Calculated properties

* orthorhombic Ca2 O4 Zr1 in Pbam, No. 55: derived from r2SCAN and from diffusion Monte Carlo on cohesion (with LDA's fixed nodes) cohesive energy per volume by diffusion Monte Carlo 0.493 eV/Å³
* sodalite-type tetracalcium trialuminate: derived from r2SCAN and from diffusion Monte Carlo on cohesion (with LDA's fixed nodes) cohesive energy per volume by diffusion Monte Carlo 0.416 eV/Å³